* bare monoclinic ZrO2(-111), reaction HfCl4 → HfCl3* + Cl* (dissociative adsorption), 1.33 nm² cell: r2SCAN+rVV10 length of the new Hf-O bond in the product 1.95 Å, length of the new Cl-Zr bond in the product 2.44 Å
* monoclinic hafnium(IV) oxide, interstitial tantalum, total spin moment of 1 μB in the +4 charge state and 0 μB in the +3 charge state: HISS (remark: the spin is unsure; an unsure charge correction; this method missed its lab check) transition level above valence band (+4/+3) 3.71 eV, transition level below conduction band (+4/+3) 2.87 eV
* alpha-aluminum(III) oxide, fluorine on the oxygen site next to a missing oxygen atom, charge 0, spin 1/2, about C1 symmetry, nucleus: Al with 5 O at 1.88 to 2.01 Å, 2.71 Å from the atom with the most spin: PBEsol on HSE06 geometries quadrupole coupling eQVzz/h of ²⁷Al -5.58 MHz, net spin on the atom (in its Voronoi cell) 0.173 electrons
* formation of Co(C2H5)I(CO)2(NO) from Co(CO)2(NO) and CH3CH2I by gas-phase oxidative addition: ωB97X-D3(BJ) (remark: spin-contaminated; the path may end in a higher isomer of the product) Hirshfeld charge on the Co in the product 0.03 e
* bilayer of a-HfO2 on top of a-In3GaZn2O8, Hf atom (bonded to 6 O at 1.98 to 2.22 Å; 5.5 Å into the amorphous HfO2 from the interface) in a stack: r2SCAN ΔSCF on HSE06 geometries (remark: atoms' shifts narrowly missed their lab check; one small model of the interface; the frozen core made Hf's shifts 21% too large in test molecules) core-level Hf 4f binding-energy shift (relative to the mean line inside the amorphous HfO2) 0.01 eV
* Al(CH3CH(CH3)O)Cl dissociation to Al(CH3CH(CH3)O) + Cl on γ-TiAl(110) (Al-terminated, all species adsorbed): optB88-vdW//rev-vdW-DF2 (remark: this method puts whole depositions too far uphill) reaction energy (each species adsorbed separately) 0.86 eV
* InGaZnO4 (R3m) with Ti on 11.1% of the In sites (1.4×10²¹ cm⁻³), crystal with Ga and Zn in separate layers, periodic array of neutral dopants, at the undoped r2SCAN lattice, no spin-orbit coupling: TASK on r2SCAN geometries (remark: not checked against measurements; one dopant per cell can't show mixed charge states; dopant states pin the Fermi level, so the carrier count is an estimate) number of free electrons per dopant 0.24
* an extra Cs atom in amorphous SiO2, Fermi level at mid-gap: r2SCAN+rVV10 on r2SCAN geometries (remark: not checked against measurements; a learned potential made the glass) most stable charge state 1 e
* a Si dangling bond (backed by two Ge and one O) near the interface of HfO2/SiO2 on Si0.75Ge0.25(001) strained to Si, 0.4 Å into the Si0.75Ge0.25 from interface 4, the lower (001) face of Si0.75Ge0.25 against SiO2, total charge 0, reaction: Si• + HCl → Si-Cl + H: LC-ωPBE (remark: one path at one site in one model; the released atom ends up bonded, not free; not checked against measurements) energy of the initial state relative to the neutral dangling bond alone and HCl in the gas -0.28 eV, energy of the transition state relative to the neutral dangling bond alone and HCl in the gas 0.87 eV, reaction energy from separated reactants to separated products 0.07 eV
* gas-phase dissociative ionization e⁻ + Ga(C5Me5)Me → Ga(C5Me5) + CH3⁺ + 2 e⁻: PBE0-D3(BJ)//ωB97X-D3(BJ) (remark: not checked against measurements) thermochemical threshold energy at 0 K 10.41 eV
* polar orthorhombic (Pca21) Hf0.5Zr0.5O2 with Nd on 18.8% of the cation sites and compensating vacancies on 4.69% of the O sites, stress-free, one quasi-random Hf13Zr13Nd6O61 cell, single domain, axis 1 the long one and 3 along the polarization as counted from fluorite: r2SCAN meta-GGA (remark: not checked against measurements; the polar phase is strongly distorted) elastic constant C44 69 GPa, elastic constant C55 59 GPa, elastic constant C66 78 GPa
* wurtzite AlN with Mg on 16.7% of the cation sites and Ti on 16.7% of the cation sites, (0001) film at 0% biaxial strain, one quasi-random Al32Mg8Ti8N48 cell: HSE06 on r2SCAN+rVV10 geometries (remark: this method missed its lab check) theoretical band gap (counting any defect levels) 2.74 eV
* gaseous Pt(OH)2⁺, doublet, cation of: dihydroxoplatinum: ωB97M-V//ωB97X-D3(BJ) (remark: a ground state's spin is unsure) electronic energy of the quartet relative to the doublet 0.04 eV
* isolated neutral Sb–Tl diatomic system, lowest state found, referenced to the free atoms: scalar-relativistic r2SCAN (remark: not checked against measurements) interaction energy (0.9 Å apart) 560.2 eV, interaction energy (1 Å apart) 356.4 eV, interaction energy (1.1 Å apart) 227.3 eV
* low-density amorphous InGaZnO4 (5.53 g/cm³), Zn atom (bonded to 4 O and 1 H; to 4 O without the defect; 2.14 Å from the defect) at interstitial H (charge -1; as H on metal; nearest metals Ga at 1.7 Å, Zn at 1.8 Å, Zn at 2.1 Å, Zn at 3.3 Å and Ga at 3.7 Å): LAK on r2SCAN geometries (remark: such values missed their lab check; a learned potential made the glass; usually not the lowest form at this charge; includes a lasting rearrangement of the glass) quadrupole coupling C_Q of ⁶⁷Zn 15.6 MHz
* amorphous In-Ga-Zn oxide (In:Ga:Zn = 3:1:2), O atom (bonded to 2 In and 1 Ga; to 3 In and 1 Ga without the defect; 2.77 Å from the defect) at an O vacancy (charge 0; the missing O was bonded to 2 In and 1 Ga; nearest metals In at 1.7 Å, In at 1.9 Å, Ga at 2.3 Å, In at 3.3 Å and In at 3.7 Å): HSE06 on r2SCAN geometries (remark: such values missed their lab check; a learned potential made the glass; it may ionize in a larger cell) quadrupole coupling C_Q of ¹⁷O -4.47 MHz
* α-cristobalite SiO2(101) with 4.9 single silanols per nm², surface O atom (bonded to Si, and to Al of the adsorbate; 0.3 Å below the adsorbate-free surface's top heavy atom) beside reacted Al(NEt2)3 (turned into C12H31AlN3 (with H from the slab, on O)), coverage 0.61 per nm²: HSE06 ΔSCF on r2SCAN+rVV10 geometries (remark: its lab check passed, but had no case like this; other products may be lower) core-level O 1s binding energy (from the vacuum level of the adsorbate-free surface, calibrated to one measured line) 536.79 eV, core-level O 1s binding-energy shift (relative to the substrate's own line) -1.16 eV
* amorphous 2:1:1 indium-gallium-zinc oxide, O atom (neighbours Ga at 1.88 Å (which has 3 O), Ga at 2.03 Å (5 O), Zn at 2.18 Å (3 O), In at 2.23 Å (5 O); 2.46 Å from the defect) at an O vacancy holding one H (charge -1; as H on metal; the missing O was bonded to 2 Ga and 1 Zn; nearest metals Ga at 1.7 Å, Ga at 1.9 Å, Zn at 2.4 Å, Ga at 2.6 Å and Ga at 3.7 Å): r2SCAN meta-GGA (remark: such values missed their lab check; a learned potential made the glass; the structure isn't a minimum in HSE06; metals trap two of the electrons, and in HSE06 such forms are almost never as stable as charge +1) quadrupole coupling C_Q of ¹⁷O -2.79 MHz, field-gradient asymmetry η 0.88
* gallium zinc oxide (amorphous, 1 Ga per 5 Zn), O atom (neighbours Ga at 1.91 Å (which has 4 O), Zn at 1.92 Å (4 O), Zn at 1.97 Å (3 O), Zn at 2.06 Å (3 O); 2.77 Å from the defect) at an O vacancy (charge 0; the missing O was bonded to 4 Zn; nearest metals Zn at 1.6 Å, Zn at 1.7 Å, Zn at 1.7 Å, Zn at 1.9 Å and Zn at 3.7 Å): HSE06 on r2SCAN geometries (remark: such values missed their lab check; a learned potential made the glass) quadrupole coupling C_Q of ¹⁷O -3.70 MHz, field-gradient asymmetry η 0.57
* aqueous oxidation of the Si-Si bond of Si(GeH3)2(OH)-SiH3 (a cluster model of SiGe) by HO2⁻, multistep oxidation in 1 M etchant with 3 extra explicit solvent waters: LC-ωPBE-D3(BJ)/SMD//B3LYP-D4 (remark: this method missed its lab check) Gibbs energy of the reactant complex relative to the separated reactants (25 °C) -16.2 kJ/mol, Gibbs energy of the first transition state relative to the separated reactants (Si-O forms, 25 °C) 26.8 kJ/mol, Gibbs energy of the intermediate relative to the separated reactants (adduct, 25 °C) 14.6 kJ/mol, Gibbs energy of the second transition state relative to the separated reactants (Si-O forms, Si-Si breaks, O-O breaks and 2 H transfers, 25 °C) 56.5 kJ/mol, Gibbs energy of the product complex relative to the separated reactants (25 °C) -523.6 kJ/mol
* polar orthorhombic (Pca21) HfO2 with Y on 6.25% of the cation sites, Ce on 3.12% of the cation sites and compensating vacancies on 1.56% of the O sites, stress-free, one quasi-random Hf29Y2CeO63 cell, uniform polarization reversal with the polar and spacer layers swapping roles: r2SCAN+rVV10 (remark: another path to the same state is lower) volume per cation site (at the transition state) 35.67 Å³, theoretical band gap (at the transition state) 2.17 eV
* rhombohedral Rb4Au7Sn2 (R-3m), relaxed using the r2SCAN functional: r2SCAN + spin-orbit coupling product ρλ of resistivity and mean free path (constant mean free path, along a) 59.4 ×10⁻¹⁶ Ω m², product ρλ of resistivity and mean free path (constant mean free path, along c) 34.4 ×10⁻¹⁶ Ω m², product ρλ of resistivity and mean free path (constant mean free path, from the conductivity's mean over directions) 47.8 ×10⁻¹⁶ Ω m²
* the reaction 2 NH* → NH2* + N* on Mo/N-terminated β-Mo2N(001): harmonic transition-state theory on r2SCAN+rVV10//rev-vdW-DF2 (remark: the same calculation in rev-vdW-DF2 missed its lab check on barriers; a much lower path may exist) log10 of the forward rate constant in s⁻¹ (200 °C, per site at unit coverages) -7.8, log10 of the forward rate constant in s⁻¹ (300 °C, per site at unit coverages) -4.2, log10 of the forward rate constant in s⁻¹ (400 °C, per site at unit coverages) -1.7, log10 of the backward rate constant in s⁻¹ (300 °C, per site at unit coverages) -3.1
* Cl-terminated Si(100)-(2×1) (one Cl per dimer atom), C atom (in C2H6Ga; bonded to 3 H and Ga; one of 2 alike) of reacted GaMe3 (split into C2H6ClGa (with Cl from the slab, with no bond to the surface) and CH3 (on Si)), at a coverage of 0.85/nm²: PBEsol ΔSCF on r2SCAN+rVV10 geometries (remark: not checked against measurements; other products may be lower) core-level C 1s binding-energy shift (relative to C bonded to 3 H and Ga in gaseous GaMe3) -0.44 eV